crystal & space group & system & method & remark & result \\
\hline
GaN (gallium mononitride) & - & complex formed by a tin-on-gallium substitution and a sulfur-on-nitrogen substitution (SnGa–SN), spin-polarized, total moment 0 μB at charge state +2 and 1 μB at charge state +1, not the lowest-energy structure but a metastable one at charge state +2 & DFT (r2SCAN) & the pair isn't bound at some charges; from an extrapolated curve; such values missed their lab check & relaxation energy (charge +1, from the geometry of charge +2) 0.68 eV; Huang Rhys factor (charge +1, from the geometry of charge +2) 26 \\
molybdenite (moly disulfide) & P6$_{3}$/mmc & titanium-on-molybdenum substitution (TiMo), spin-polarized, total moment 0 μB at charge state 0 and 1 μB at charge state -1 & DD-r2SCAN & such values missed their lab check & relaxation energy (charge 0, from the geometry of charge -1) 0.01 eV; Huang Rhys factor (charge 0, from the geometry of charge -1) 0.24; effective phonon energy (charge 0, along the 0/-1 configuration coordinate) 29 meV; relaxation energy (charge -1, from the geometry of charge 0) 0.01 eV; Huang Rhys factor (charge -1, from the geometry of charge 0) 0.23; effective phonon energy (charge -1, along the 0/-1 configuration coordinate) 29 meV \\
alpha-aluminum(III) oxide & - & copper interstitial defect (Cu$_\text{i}$), spin-polarized, total moment 1 μB at charge state 0 and 0 μB at charge state -1, not the lowest-energy structure but a metastable one at charge state -1 & DFT (r2SCAN) & one charge is never the lowest (negative U); from an extrapolated curve; such values missed their lab check & relaxation energy (charge -1, from the geometry of charge 0) 1.21 eV; Huang Rhys factor (charge -1, from the geometry of charge 0) 34 \\
monoclinic hafnium(IV) oxide & P2$_{1}$/c & complex formed by a lanthanum-on-hafnium substitution and a carbon-on-oxygen substitution (LaHf–CO), O site with 4 Hf ligands, mean bond length 2.20 Å, net spin moment 1 μB when the charge is -2 and 0 μB when it is -3, metastable geometry at charge -3 & HISS & the pair isn't bound at some charges; such values missed their lab check & relaxation energy (charge -2, from the geometry of charge -3) 1.02 eV; Huang Rhys factor (charge -2, from the geometry of charge -3) 30; effective phonon energy (charge -2, along the -2/-3 configuration coordinate) 27 meV; relaxation energy (charge -3, from the geometry of charge -2) 0.99 eV; Huang Rhys factor (charge -3, from the geometry of charge -2) 29; effective phonon energy (charge -3, along the -2/-3 configuration coordinate) 28 meV \\
monoclinic gallium sesquioxide & - & sodium-on-gallium substitution (NaGa), Ga site with 6 O ligands, mean bond length 2.00 Å, net spin moment 1 μB when the charge is +1 and 0 μB when it is 0 & hybrid DFT (HSE06) & such values missed their lab check & relaxation energy (charge +1, from the geometry of charge 0) 1.00 eV; Huang Rhys factor (charge +1, from the geometry of charge 0) 27; effective phonon energy (charge +1, along the +1/0 configuration coordinate) 30 meV; relaxation energy (charge 0, from the geometry of charge +1) 1.33 eV; Huang Rhys factor (charge 0, from the geometry of charge +1) 33; effective phonon energy (charge 0, along the +1/0 configuration coordinate) 35 meV \\
Si (elemental silicon) & - & complex formed by a substitutional gallium dopant and a substitutional boron dopant (GaSi–BSi), spin-polarized, total moment 0 μB at charge state 0 and 1 μB at charge state -1 & DD-r2SCAN & the spin is unsure; from an extrapolated curve; such values missed their lab check & relaxation energy (charge 0, from the geometry of charge -1) 0.12 eV; Huang Rhys factor (charge 0, from the geometry of charge -1) 11 \\
GaP (gallium monophosphide) & - & osmium-on-gallium substitution (OsGa), spin-polarized, total moment 1 μB at charge state 0 and 2 μB at charge state -1 & HISS & the spin is unsure; such values missed their lab check & relaxation energy (charge 0, from the geometry of charge -1) 0.20 eV; Huang Rhys factor (charge 0, from the geometry of charge -1) 10; effective phonon energy (charge 0, along the 0/-1 configuration coordinate) 18 meV; relaxation energy (charge -1, from the geometry of charge 0) 0.19 eV; Huang Rhys factor (charge -1, from the geometry of charge 0) 9.9; effective phonon energy (charge -1, along the 0/-1 configuration coordinate) 18 meV \\
monoclinic ZrO2 & P21/c & Cd on Zr's site, net spin 1 μB at charge -1 and 0 μB at charge -2 & DFT (r2SCAN) & one charge is never the lowest (negative U); from an extrapolated curve; such values missed their lab check & relaxation energy (charge -1, from the geometry of charge -2) 0.66 eV; Huang Rhys factor (charge -1, from the geometry of charge -2) 17 \\